Simulation summary

Formula  System  Theory  Remark  Activation energy E_a [eV]  Reverse barrier from the adsorbed products [eV]  Overall reaction barrier, maximum energy rise from any state to a subsequent state, including product desorption [eV]
amorphous InGaZnO4 with a surface OH concentration of 6.9 per nm²  reaction O-H* + O-Mg(C5H5)* → (O)2Mg* + CpH (later ligand exchange; following O-H* + MgCp2 → O-Mg(C5H5)* + CpH; the grafted Mg is bonded to one O and one OH of the surface), 1.16 nm² surface cell  r²SCAN+rVV10  this method missed its lab check on barriers; may be largely strain; one patch of a glass that a learned potential made  0.65  0.32  1.19